DFT results

reaction Rh(EtCp)* + O* → Rh(cyclo[C(CHCH3)CHCHCHCH])* + OH* on Rh(100) | harmonic transition-state theory on optB88-vdW//rev-vdW-DF2 (remark: the same calculation in rev-vdW-DF2 missed its lab check on barriers; an adsorbate's ring lies on the surface, and has nearly left its metal; the barrier may be too low, as DFT didn't follow the whole path) | log10 of the backward rate constant in site⁻¹ s⁻¹ at 300 °C and unit coverages 1.2
the reaction HCOOH* → COOH* + H* on Ru(10-15) precovered with 5.9 C2H5 per nm², 1.35 nm² cell | harmonic transition-state theory on optB88-vdW//rev-vdW-DF2 (remark: the same calculation in rev-vdW-DF2 missed its lab check on clean surfaces' barriers; the layer rearranges into a lower form than its reference; the layer rearranges into a higher form than its reference, and a lower one may exist; the layer has a lower arrangement that the search missed; the search may have missed a lower arrangement of the layer) | log10 of the backward rate constant in site⁻¹ s⁻¹ at 300 °C and unit coverages 0.2
bond-breaking step CH3CH2I* → CH3CHI* + H* on oxygen-precovered molybdenum (110), 10.7 O nm⁻², 1.12 nm² cell | harmonic transition-state theory on RPBE//rev-vdW-DF2 (remark: the layer rearranges into a higher form than its reference, and a lower one may exist; an adsorbed state may be short-lived; the layer rearranges into a lower form than its reference; the layer has a lower arrangement that the search missed; further bonds break past the saddle) | log10 of the backward rate constant in site⁻¹ s⁻¹ at 300 °C and unit coverages 7.6
the reaction Ir(cod)(Cp)* → Ir(cod)* + (Cp)* on Ir(211), cod: 1,5-cyclooctadiene | harmonic transition-state theory on r²SCAN+rVV10//rev-vdW-DF2 (remark: the same calculation in rev-vdW-DF2 missed its lab check on barriers; the path may rise further; only an estimate, as no saddle converged) | log10 of the backward rate constant in site⁻¹ s⁻¹ at 300 °C and unit coverages -18.9